{"compound": "C2H5OH* on an otherwise adsorbate-free Ta(110) facet", "system": "undissociated, 0.81 molecules/nm²", "method": "r2SCAN+rVV10", "remark": "at best metastable, as a reacted form is lower in r2SCAN+rVV10", "shortest bond from adsorbate O to surface Ta [Å]": 2.36, "largest change in C-O bond length on adsorption [Å]": 0.059, "largest change in O-H bond length on adsorption [Å]": 0.019}
{"compound": "t-HfO2 (110) slab in vacuum (P42/nmc, 6 cation layers)", "system": "indexed with a = 3.6 Å, b = 3.6 Å, c = 5.2 Å, O adatoms in a peroxo configuration, 2 per 26 Å² cell on each face", "method": "r2SCAN+rVV10", "remark": "not checked against measurements", "surface energy (mean of both faces, relative to the crystal and free O2 at 0 K) [J/m²]": 2.0, "energy relative to the bulk monoclinic (P21/c) phase and free O2 at 0 K [meV per cation]": 673.3, "energy of the crystal that it was cut from relative to the bulk monoclinic (P21/c) phase [meV per cation]": 127.8, "magnitude of the difference between its faces' vacuum levels [eV]": 0.01}
{"compound": "amorphous indium gallium zinc oxide with an atomic ratio of In:Ga:Zn = 1:3:6", "system": "In atom (neighbours O at 2.05, 2.13, 2.13, 2.17 and 2.19 Å; nearest metal Zn at 2.91 Å), pristine, quenched model 1", "method": "r2SCAN ΔSCF", "remark": "not checked against measurements; a learned potential made the glass", "core-level In 3d binding-energy shift (relative to its element's mean in the defect-free film) [eV]": -0.09}
{"compound": "N on O's site in amorphous In-Zn oxide (In:Zn = 1:1)", "system": "at an O site originally bonded to Zn at 1.95 Å, In at 2.07 Å, Zn at 2.08 Å, In at 2.14 Å", "method": "HSE06", "remark": "a learned potential made the glass; not checked against measurements, and a related check on crystals missed; a single hole may be bound too weakly; one site in one model", "effective correlation energy U [eV]": 0.04}